DFT results

HSE06 predicts that Li<sub>2</sub>ThO<sub>3</sub> in #65 has a calculated electronic band gap of 4.99 eV.

r2SCAN predicts that alpha-NaAlO2 in R-3m has an optical dielectric constant calculated with r2SCAN of 2.79.

HSE06 gives ordered Mg<sub>0.25</sub>Cd<sub>0.25</sub>Zn<sub>0.5</sub>BeTe<sub>2</sub> in #1 a calculated lowest direct bandgap of 2.76 eV.

r2SCAN+rVV10 gives the (101) surface plane of strontium zincate in #62 an E<sub>vac</sub> − E<sub>VBM</sub> of 4.28 eV.

r2SCAN gives Sr15Fe2Ti8O35 in C2/c a cell volume per atom of 12.8 A^3/atom.

r2SCAN predicts that palladium monoxide in #225 has a formation enthalpy of -0.17 eV/atom. In experiments on PdO (tetragonal, P42/mmc), the formation enthalpy is -115.5 kJ/mol (298 K).

r2SCAN gives niobium monoboride in #141 a formation enthalpy of -0.83 eV/atom.

r2SCAN gives disilicon dinitride oxide in #44 a volumetric mass density of 2.78 g/cc, an energy relative to competing phases of 35 meV/atom and an E<sub>coh</sub> per atom of 6.15 eV/atom. When Si2ON2 (sinoite, Cmc21) is measured, the density is 2.84 g/cm³.

r2SCAN+rVV10 predicts that LiBaMg<sub>2</sub>MnO<sub>4</sub>(PO<sub>4</sub>)<sub>2</sub> in #147 has a volumetric mass density of 3.64 g/cc, an energy relative to competing phases of 75 meV/atom and an E<sub>coh</sub> per atom of 5.28 eV/atom.

PBEsol predicts that the (213) surface plane of LaNiRu in #74 (spin polarisation off) has a surface energy σ of 1.58 J m⁻².

r2SCAN predicts that the (111) surface plane of Sr<sub>6</sub>HfO<sub>8</sub> in #225 (remark: on (111), C next to Sr, H to O and Sr) has a dissociation barrier of adsorbed CH<sub>4</sub> (r2SCAN) of 0.41 eV.

r2SCAN gives the (10-11) surface plane of Mn<sub>2</sub>FeN<sub>3</sub> in #194 a surface energy σ of 1.37 J m⁻².

r2SCAN predicts that Cs<sub>2</sub>Ni<sub>3</sub>Se<sub>4</sub> in #72 has a shear elastic modulus of 18 GPa and a Young's modulus (Y) of 45 GPa.

r2SCAN predicts that C40 titanium disilicide has a volumetric mass density of 4.12 g/cc, an E<sub>coh</sub> per atom of 5.18 eV/atom and a Fermi-level density of states of 0.391 per eV per atom. Measurements on TiSi2 (orthorhombic, Fddd) find a density of 3.9 g/cm³.

r2SCAN predicts that Ta<sub>4</sub>CN<sub>3</sub> in #43 has a net magnetization of 0.00 μB/atom.

r2SCAN gives Sr<sub>6</sub>Mg<sub>20</sub>In<sub>3</sub> in #166 a volumetric mass density of 2.80 g/cc and an E<sub>coh</sub> per atom of 1.97 eV/atom.